DFT results

| Crystal | Symmetry | Case | Method | Remark | Result |
|---|---|---|---|---|---|
| Pr4Bi3 | I-43d | (100) surface, ending in Bi over 2 Pr | r²SCAN+rVV10 | - | work function 3.54 eV |
| monoclinic HfO$_2$ | - | Sr–Y defect pair (Sr$_{Hf}$–Y$_{Hf}$) | r2SCAN | - | lowest energy found relative to the nearest pair (charge -3, 4.54 Å apart) -0.10 eV |
| alpha-CaF$_2$ | - | Y–vacancy defect pair (Y$_{Ca}$–V$_{F}$) | HSE06 | at or just beyond a band edge in HSE06 | transition level above valence band (-1/-2) 9.57 eV; transition level below conduction band (-1/-2) -0.11 eV |
| Ca$_2$CuFeO$_3$Se | P4/nmm, No. 129 | (001) facet, terminated by half a layer of Cu, with Se beneath | r2SCAN | - | outer atoms move out from slab middle (Cu) -0.76 Å |
| Cs3CdCl5 | I4/mcm | (100) surface, ending in Cs (out of CsCl2) over 2 Cl (out of CsCl2) and CsCdCl | r²SCAN+rVV10 | - | outer atoms move out from slab middle (Cs) -0.28 Å |
| diamond cubic Si | Fd$\bar{3}$m, No. 227 | S–Si defect pair (S$_{Si}$–Si$_{i}$) | r2SCAN | S_Si–Si_i(0) has rearranged away from the named sites | binding energy (positive if they attract) (S_Si(0) + Si_i(0) → S_Si–Si_i(0)) 3.89 eV |
| BaCuO$_7$Te$_2$ | Ama2, No. 40 | - | r2SCAN | - | energy above hull 0.0 meV/atom; cohesive energy 4.30 eV/atom; density 6.09 g/cm³; formation energy with spin-orbit coupling -1.526 eV/atom |
| La$_2$LiO$_6$Re | P2$_1$/c, No. 14 | (001) facet, terminated by 2 O, with LiRe beneath, from the bulk band edges | HSE06 | - | electron affinity 4.63 eV |
| La$_2$O$_5$Zn$_2$ | Pnma, No. 62 | (001) facet, terminated by 2 O, with O beneath | r2SCAN | - | empty surface states below conduction bottom 0.27 eV; tensile surface stress averaged over directions -0.4 N/m |
| α-GaN | - | As–C defect pair (As$_{N}$–C$_{Ga}$) | HSE06 | As_N–C_Ga(+1) can rearrange into a lower defect; As_N–C_Ga can rearrange into a lower defect | net spin moment (charge +1) 0 μB |
| ordered Mg$_{0.8}$Cd$_{0.2}$S | I$\bar{4}$m2, No. 119 | Mg on the Cd site | r²SCAN with HSE06 band edges | - | unpaired electrons (charge +1) 1; unpaired electrons (charge 0) 0.00 |
| alpha-N$_4$Si$_3$ | P31c, No. 159 | Si monovacancy, Wyckoff 6c, x = 0.08, y = 0.51, z = 0, in the chemical potential limit that most favors the defect | r²SCAN with HSE06 band edges | further charges may be stable | formation energy with Fermi level in mid gap 6.72 eV |